rev-vdW-DF2 run on Al(CH3)3 on the (111) surface of copper (remark: this method missed its lab check) finished: ΔE_ads (negative for stable adsorption) = -0.78 eV, formation energy w.r.t. Al(s) + CH4(g) + H2(g) = 1.23 eV
r2SCAN ΔSCF on HSE06 geometries run on model 4 of SiO2 on polar 4H-SiC surfaces, O atom (bonded to 2 Si at 1.61 Å with an angle of 148°; 4.0 Å into the amorphous SiO2 from the interface at the C face (000-1) of 4H-SiC) in a stack (remark: atoms' shifts narrowly missed their lab check; one small model of the interface) finished: O 1s chemical shift from the average binding energy in the bulk-like region of the amorphous SiO2 = 0.17 eV
transition-state theory on r2SCAN+rVV10 run on β-Si3N4(0001) slab carrying 6.0 OH and 6.0 NH surface groups per nm², reaction N-H* + Hf(OtBu)4 → N-Hf(OtBu)3* + tBuOH (Hf(OtBu)4 = tetrakis(tert-butoxo)hafnium), surface cell area 1.50 nm², p = 10 Pa (remark: this method missed its lab check on sticking probabilities; a higher saddle may lie on the way; the slab has a lower form; with estimated vibrations) finished: log10 of the pre-exponential factor for the reaction from the adsorbed state in s⁻¹ at 250 °C = 10.7, log10(k/s⁻¹) from the adsorbed state at 250 °C = -4.6
scalar-relativistic r2SCAN run on fluorine–lead neutral-atom pair in isolation, pair potential normalized to the Coulomb repulsion of the bare nuclei, lowest electronic state obtained (remark: not checked against measurements) finished: ratio of the interatomic potential to the unscreened nuclear Coulomb repulsion at 0.25 Å = 0.168, ratio of the interatomic potential to the unscreened nuclear Coulomb repulsion at 0.3 Å = 0.130, ratio of the interatomic potential to the unscreened nuclear Coulomb repulsion at 0.35 Å = 0.103, ratio of the interatomic potential to the unscreened nuclear Coulomb repulsion at 0.4 Å = 0.0823, ratio of the interatomic potential to the unscreened nuclear Coulomb repulsion at 0.45 Å = 0.0668, ratio of the interatomic potential to the unscreened nuclear Coulomb repulsion at 0.5 Å = 0.0544
detailed balance with unit sticking on optB88-vdW//rev-vdW-DF2 run on SiI4 adsorbed on Si-terminated NiSi2(111) (remark: the same calculation in rev-vdW-DF2 missed its lab check on binding energies; an adsorbate has partly split) finished: lg(k_des/s⁻¹) at T = 200 °C = 5.0, lg(k_des/s⁻¹) at T = 300 °C = 6.8, lg(k_des/s⁻¹) at T = 400 °C = 8.1
r2SCAN+rVV10 run on MoS2 (5 ML, AbA BcB AbA BaB AcA stacking), site letters run upward through the stack, cations lowercase and anions uppercase (remark: not checked against measurements) finished: ⟨φ⟩_5 − ⟨φ⟩_4 (layer averages of the electrostatic potential at the atoms, numbered from the lowest layer) = -61.6 mV, transferred electron density Δn from layer 4 (lower) to layer 5 (upper) = 1.78 ×10¹² cm⁻²
harmonic transition-state theory on rev-vdW-DF2 run on SiH2I2* → SiHI2* + H* on the Ni/Si-terminated NiSi(010) surface (lattice parameters b < a < c) (remark: this method missed its lab check on barriers; a bond is so stretched that an adsorbate may be little more than its pieces) finished: log10 of the reverse rate constant in s⁻¹ at 300 °C, per site at unit coverages = 6.6
HSE06 on r2SCAN geometries run on amorphous In-Ga-Zn-O (In:Ga:Zn = 1:3:2), Ga atom (neighbours O at 1.83, 1.83, 1.87 and 1.88 Å; nearest metal Zn at 3.00 Å; 3.16 Å from the defect) at an O vacancy holding two H (charge +1; as two H on metals; the missing O was bonded to 1 In, 1 Ga and 2 Zn; nearest metals Ga at 1.7 Å, Zn at 1.9 Å, Zn at 2.3 Å, In at 2.8 Å and Zn at 3.5 Å) (remark: a learned potential made the glass; this method's Ga and In couplings were 30 to 70% too small in two measured radicals; the isotropic part lacks core polarization; this form is never the stable one in HSE06) finished: Ga-69 isotropic HFCC = -20.9 MHz, principal value of A(⁶⁹Ga) with the smallest magnitude = -18.0 MHz, ⁶⁹Ga hyperfine tensor eigenvalue of second-largest magnitude = -22.3 MHz, ⁶⁹Ga hyperfine coupling A_zz (largest-magnitude principal value) = -22.5 MHz
scalar-relativistic MP2 run on rubidium–rhodium neutral-atom pair in isolation, lowest state found, impact parameter b = 0, vs. E_cm (remark: not checked against measurements) finished: minimum approach distance at an energy of 30 eV = 1.375 Å, minimum approach distance at an energy of 100 eV = 1.128 Å, minimum approach distance at an energy of 300 eV = 0.904 Å, minimum approach distance at an energy of 1000 eV = 0.659 Å, minimum approach distance at an energy of 3000 eV = 0.4688 Å
ωB97M-V//ωB97X-D3(BJ) run on the gas-phase dissociative electron attachment e⁻ + AsClBr2 → AsBr2⁻ + Cl (remark: not checked against measurements; a ground state's spin is unsure) finished: thermochemical reaction threshold ΔE(0 K) = 1.18 eV
PBE0-D3(BJ)//ωB97X-D3(BJ) run on gas-phase dissociative ionization e⁻ + norbornadiene → C7H7⁺ (SMILES C1=CC2C=C[C]1C2) + H + 2 e⁻, parent molecule: bicyclo[2.2.1]hepta-2,5-diene finished: thermochemical reaction threshold ΔE(0 K) = 11.82 eV
r²SCAN run on Al7BN8 (Cm, #8), point defect Be_B, atomically ordered alloy finished: number of singly occupied orbitals in the 0 charge state = 1, number of singly occupied orbitals in the -1 charge state = 0.0
LAK on r2SCAN geometries run on amorphous In-Ga mixed oxide with a molar In-to-Ga ratio of 3:1, O atom (bonded to 1 In and 2 Ga; 3.27 Å from the defect) at an O vacancy (charge +2; the missing O was bonded to 2 In and 1 Ga; nearest metals In at 2.1 Å, Ga at 2.4 Å, In at 2.8 Å, In at 3.1 Å and In at 3.5 Å) (remark: such values missed their lab check; a learned potential made the glass; includes a lasting rearrangement of the glass) finished: ¹⁷O QCC (C_Q) = 4.76 MHz
DD-PBE0 run on interstitial molecular O2 in amorphous indium zinc oxide (In:Zn = 1:2), at a site next to a void, relaxing in charge state 0 to triplet O2 with one O–In bond of 2.62 Å and the other O not bonded to any metal (remark: a learned potential made the glass; not checked against measurements, and a related check on crystals missed; one site in one model) finished: E_c − ε(0/-2) = 0.82 eV, E_c − ε(0/-1) = 0.97 eV, E_c − ε(-1/-2) = 0.68 eV
DD-r2SCAN run on diamond (C), point defect Al_C, total magnetic moment 1 μB for q = 0 and 0 μB for q = -1 (remark: such values missed their lab check) finished: Franck–Condon energy E_FC in final charge state 0, from the ground-state geometry of initial charge state -1 = 0.21 eV, dimensionless Huang–Rhys coupling constant S for the defect relaxing in charge state 0 from its charge -1 geometry = 1.9, effective phonon energy at charge 0, 0/-1 configuration coordinate = 110 meV, Franck–Condon energy E_FC in final charge state -1, from the ground-state geometry of initial charge state 0 = 0.26 eV, dimensionless Huang–Rhys coupling constant S for the defect relaxing in charge state -1 from its charge 0 geometry = 2.1, effective phonon energy at charge -1, 0/-1 configuration coordinate = 125 meV
rev-vdW-DF2 run on reaction Ru(PhEt)(chd)* → Ru(PhEt)* + chd* on Ru(0001) precovered with 1.3 PhEt per nm², 1.59 nm² cell, PhEt: ethylbenzene, chd: 1,3-cyclohexadiene (remark: this method missed its lab check on clean surfaces' barriers; the path may rise further; only an estimate, as no saddle converged) finished: activation barrier relative to the adsorbed reactant = 0.87 eV
r2SCAN+rVV10 run on a shorted capacitor of polar (Pca21) HfO2 (001) between NiO2-ended LaNiO3(001) electrodes, 8 cation planes thick, cubic perovskite LaNiO3 strained to fit the film, abrupt single-domain model, polarization counted from cubic fluorite, at the interface that the polarization points toward (remark: not checked against measurements; the electrode is strained by up to 6.6%; an electrode reconstructed) finished: out-of-plane separation Δz between the film's outermost cations and the electrode's terminating plane = 1.83 Å, buckling of the interfacial electrode plane = 0.71 Å, total Bader charge in the interface-side half of the electrode slab = -3.93 e/nm², mean Bader charge q_Bader of the film's outermost O = -1.14 e, maximum height of the film's O atoms above its outermost cation plane = 0.14 Å
ωB97M-V with measured sublimation enthalpies run on overall reaction WF6 (g) + 3H2 (g) → W (s) + 6HF (g) (remark: this method missed its lab check) finished: ΔH(298 K) of reaction = 1.78 eV
r2SCAN+rVV10 run on interstitial atom of H sitting inside the free-standing InSe monolayer (remark: not checked against measurements) finished: binding energy of the free neutral atom to the sheet (positive if bound) = 0.83 eV
rev-vdW-DF2 run on NH adlayer on the Si-terminated C54 TiSi2(111) surface, slab area 1.36 × 10⁻¹⁴ cm² per cell (remark: not checked against measurements; the surface itself rearranges) finished: mean formation energy per adsorbate at 2.2 per nm², against NH3(g) and H2(g) = -0.54 eV, mean formation energy per adsorbate at 4.4 per nm², against NH3(g) and H2(g) = -0.50 eV, mean formation energy per adsorbate at 11.0 per nm², against NH3(g) and H2(g) = -0.50 eV, mean formation energy per adsorbate at 13.2 per nm², against NH3(g) and H2(g) = -0.51 eV, mean formation energy per adsorbate at 15.4 per nm², against NH3(g) and H2(g) = -0.48 eV, mean formation energy per adsorbate at 16.1 per nm², against NH3(g) and H2(g) = -0.47 eV
LAK ΔSCF on r2SCAN geometries run on a-InGaZnO4 cooled at a rate of 270 × 10¹² K/s, O atom (neighbours Ga at 2.04 Å (which has 5 O), Zn at 2.10 Å (5 O), In at 2.25 Å (5 O), In at 2.29 Å (5 O); 3.76 Å from the defect) at an O vacancy holding one H (charge -1; as H on metal; the missing O was bonded to 2 In and 2 Zn; nearest metals Zn at 1.9 Å, In at 2.0 Å, In at 2.5 Å, Zn at 2.8 Å and In at 3.5 Å) (remark: not checked against measurements; a learned potential made the glass; metals trap two of the electrons, and in HSE06 such forms are almost never as stable as charge +1; includes a lasting rearrangement of the glass; without the cell's charged background, about 0.2 eV higher per unit of positive charge) finished: O 1s core-level binding energy shift relative to the O average in the defect-free film = -0.68 eV
r2SCAN+rVV10 run on wurtzite AlN co-doped with Mg (8.33% of cation sites) and Ge (8.33% of cation sites), zero stress, one Al40Mg4Ge4N48 special quasirandom structure (SQS) (remark: not checked against measurements) finished: unit-cell dimension a = 3.125 Å, c = 5.010 Å
r2SCAN + Landauer transport run on S at the asymmetric 31° grain boundary (-5 -3 4)/(-3 2 1) in θ-CuAl2, lowest arrangement found, 3.63 solute atoms per nm² (remark: this method missed its lab check on pure metals' clean boundaries; the solute changed the boundary's structure; a lower structure may exist) finished: increase in resistance-area product over the clean boundary = 0.522 fΩ m², specific resistance (resistance × area) = 1.52 fΩ m², mean electron reflection probability for incidence from the (-5 -3 4) grain = 59.6 %, mean electron reflection probability for incidence from the (-3 2 1) grain = 58.4 %, area-normalised Landauer conductance, G/A = 0.3881 ×10¹⁵ S/m²
HSE06 on r2SCAN geometries run on amorphous In-Ga-Zn-O (In:Ga:Zn = 5:1:3), In atom (bonded to 5 O; 3.11 Å from the defect) at interstitial H (charge -1; as a hydroxyl; nearest metals Zn at 2.6 Å, In at 2.8 Å, In at 2.9 Å, In at 3.1 Å and In at 3.1 Å) (remark: such values missed their lab check, which had only other elements; a learned potential made the glass; metals trap two of the electrons, and in HSE06 such forms are almost never as stable as charge +1; includes a lasting rearrangement of the glass) finished: ¹¹⁵In quadrupole coupling C_Q (eQV_zz/h) = 403 MHz